r2SCAN gives RbCs₃Se₂ [P4̄m2] a calculated energy gap of 2.08 eV. rSCAN predicts that Pt₂HfSe₆ [C2/m] has a calculated energy gap of 0.65 eV. r2SCAN+D3(BJ) predicts that Pt₂TiS₅Se [Cm] (ε_[100] = +1.5%, uniaxial) has a calculated energy gap of 0.80 eV. r2SCAN predicts that Sc₃Ga₂N₅ [I4/mmm] (keeping the Ga₂Al₃N₅ lattice) has a calculated energy gap of 0.33 eV. HSE06 predicts that MgCdAgInS4 [Cm] has a calculated energy gap of 1.56 eV. PBEsol predicts that MgHfNi4 [F-43m] (-3.6% biaxial strain in the (001) plane) has a calculated energy gap of 0.00 eV. LDA gives manganese mononitride (MnN) [I4/mmm] (+1% biaxial strain parallel to (100)) a calculated energy gap of 0.00 eV. WC predicts that PbZn2O3 [Immm] has a calculated energy gap of 1.61 eV.